We ran PW91 on the (110) face of zinc-blende CdS (16.8 Å film) and found that its ionisation energy is 6.09 eV. Experimentally, CdS (phase not stated) has an ionisation energy of 6.7 eV (single crystal, (110) face, 1x1 surface).